Calculations on Pd substituting for Ag (site 1 of 3) in Ag5Cu2 (R-3m) (1 in 20) with r2SCAN meta-GGA yield a substitution energy of -0.38 eV. With DFT (PBEsol), we obtain for Zn replacing vanadium in kagome-staircase Ni<sub>3</sub>V<sub>2</sub>O<sub>8</sub> (substitution level 1/4) a substitution energy of 5.18 eV. Calculations on Au replacing Mg in MgZn<sub>5</sub>SeTe<sub>5</sub> (P3m1) (substitution level 1/4) with r2SCAN meta-GGA yield a substitution energy of 3.44 eV. Calculations on Zr replacing Hf in HfNb<sub>2</sub>P (Cmcm) (substitution level 1/6) with r2SCAN meta-GGA yield a substitution energy of -0.11 eV. With AM05, we obtain for Li replacing Si (site 2 of 2) in Pd<sub>2</sub>Si (P31m) (substitution level 1/9) (remark: doubtful: it includes the strain energy of another functional's geometry) a substitution energy of 1.32 eV. Calculations on P replacing Se in MgCd<sub>5</sub>SeTe<sub>5</sub> (Pm) (substitution level 1/4) with r2SCAN meta-GGA yield a substitution energy of 2.24 eV. Calculations on Cd replacing Ag in Ag<sub>3</sub>VS<sub>3</sub>Se (R3m) (substitution level 1/12) with DFT (PBEsol) yield a substitution energy of -0.22 eV. With r2SCAN meta-GGA, we obtain for Sb substituting for Se in trigonal Se (P3121) (1 in 27) (remark: doubtful: it includes the strain energy of another functional's geometry) a substitution energy of 0.25 eV. Calculations on Co replacing Ni in Zr<sub>2</sub>PdNiCu<sub>2</sub>In<sub>2</sub> (P-4m2) (substitution level 1/4) with DFT (PBEsol) yield a substitution energy of 0.51 eV. With r2SCAN+SOC, we obtain for V substituting for Nb (site 2 of 4) in Nb4MoCN4 (P3m1) (1 in 16) (remark: doubtful: it includes the strain energy of another functional's geometry) a substitution energy of 0.35 eV. With DFT (PBEsol), we obtain for Ga replacing Hg in Cd<sub>3</sub>HgS<sub>3</sub>Se (Cm) (substitution level 1/4) a substitution energy of -0.30 eV. Calculations on Ge replacing Al (site 3 of 3) in SrAl<sub>12</sub> (C2/m) (substitution level 1/24) with PET-OMat-S (machine-learned potential) yield a substitution energy of 0.42 eV. With MACE-MPA-0 (machine-learned potential), we obtain for S substituting for Te (3-fold site) in RuFeTe4 (P2/m) (1 in 16) a substitution energy of 0.38 eV. Calculations on Na replacing K in K<sub>3</sub>B<sub>6</sub>O<sub>10</sub>Br (R3m) (substitution level 1/6) with PET-OMat-S (machine-learned potential) yield a substitution energy of 0.42 eV. Calculations on Se replacing As (site 1 of 3) in In<sub>6</sub>NP<sub>2</sub>As<sub>3</sub> (P1) (substitution level 1/12) with rev-vdW-DF2 (remark: doubtful: it includes the strain energy of another functional's geometry) yield a substitution energy of -0.90 eV. Calculations on N replacing S (site 1 of 5) in HgZn<sub>6</sub>S<sub>5</sub>Se<sub>2</sub> (Cm) (substitution level 1/15) with MACE-MPA-0 (machine-learned potential) yield a substitution energy of 2.83 eV.